Calculated properties

| Crystal | System | Theory | Result |
|---|---|---|---|
| atomic O on the Si/Ti-terminated C54-TiSi2(131) surface | axes a < b < c, the most weakly bound atom of an adsorbed layer of 5.4 O atoms/nm² (4 per cell), with the others left on the surface, most stable site | rev-vdW-DF2 | greatest distance moved by a host atom under the combined influence of the cell's O atoms 0.27 Å; total host strain energy E_strain from all O atoms in the cell 0.69 eV |
| interstitial boron just below the tungsten (100) surface | 1.2 B atoms/nm², most stable site 2.15 to 4.3 Å deep | rev-vdW-DF2 | max. host atom displacement 0.55 Å; lattice distortion energy of the host 2.16 eV |